At the DFT-r2SCAN level, hexagonal LaPd<sub>3</sub>Au<sub>2</sub> (space group No. 191) shows a reflectance at 450 nm of 55 %, a reflectance at 550 nm of 57 %, a reflectance at 633 nm of 59 % and a reflectance at 650 nm of 59 %.
According to r2SCAN+rVV10 shifted to the HSE06 gap, hexagonal KCuTe (space group No. 194) has a calculated offset of the absorption onset above the band gap of 0.02 eV, an optical absorption edge at 10 μm⁻¹ (direct transitions only) of 2.37 eV, a direct absorption coefficient at 589 nm of 4.3 per μm and an ideal PCE at 0.5 μm absorber thickness (direct transitions only) of 26.8 %.
At the DFT-r2SCAN level, tetragonal KNa<sub>4</sub>CuO<sub>2</sub>Se (space group No. 123) shows a mean atoms-in-molecules (AIM) charge on K of 0.75 e, a mean atoms-in-molecules (AIM) charge on Na of 0.84 e, a mean atoms-in-molecules (AIM) charge on Cu of 0.28 e, a mean atoms-in-molecules (AIM) charge on O of -1.40 e and a mean atoms-in-molecules (AIM) charge on Se of -1.60 e.
At the r2SCAN+U level, rhombohedral Mg<sub>2</sub>FeIrO<sub>6</sub> (space group No. 146) shows a normalized volume derivative of the magnetic moment, (V/M)(dM/dV) of 0.38 and an incompressibility K of 181 GPa.
According to DFT-r2SCAN, CaCu2Al3 (space group Cmcm) has a Ca 3d projected DOS at the Fermi level (states/eV per Ca atom) of 0.21, a Cu 3d projected DOS at the Fermi level (states/eV per Cu atom) of 0.048 and an Al 3p projected DOS at the Fermi level (states/eV per Al atom) of 0.18.
At the r2SCAN shifted to the HSE06 gap level, tetragonal BaLa<sub>2</sub>Sc<sub>2</sub>O<sub>7</sub> (space group No. 136) shows a refractive index for 589 nm light polarised normal to the c axis of 2.06 and a real part of the refractive index for E ∥ c at 589 nm of 2.07.
At the DFT-r2SCAN level, tetragonal LaAg<sub>2</sub>PuO<sub>2</sub>Se<sub>2</sub> (space group No. 99) shows a V/N of 19.6 Å³/atom.
At the r2SCAN+rVV10 level, Tl9CeTe6 (space group I4/m) shows a magnetic moment of 0.06 μB/atom.
At the DFT-r2SCAN level, tetragonal Zr<sub>2</sub>Ti<sub>5</sub>Co<sub>2</sub>Ni (space group No. 127) shows a mean atoms-in-molecules (AIM) charge on Zr of 0.61 e, a mean atoms-in-molecules (AIM) charge on Ti of 0.95 e, a mean atoms-in-molecules (AIM) charge on Co of -2.06 e and a mean atoms-in-molecules (AIM) charge on Ni of -1.83 e.
At the DFT-r2SCAN level, the 99Ru Mössbauer parameters of monoclinic Ca<sub>4</sub>RuIr<sub>2</sub> (space group No. 12) shows a Ru Mössbauer shift δ (w.r.t. Ru metal) of 0.23 mm/s, a signed quadrupole coupling constant (QCC) of Ru of 0.77 mm/s, a zz component of the Ru electric-field-gradient tensor in its principal axis system of 9.94 ×10²¹ V/m² and a η of the EFG at Ru of 0.01.
According to DFT-HSE06, BiAl₂Te₄ (bismuth aluminum telluride) (space group I4/m) has a magnitude of the largest Bi magnetic moment within atomic spheres of 0.45 μB.
According to DFT-r2SCAN, monoclinic Mg<sub>6</sub>In<sub>5</sub>Ga (space group No. 12) has a density of electronic states at ε<sub>F</sub> of 0.35 per eV per atom.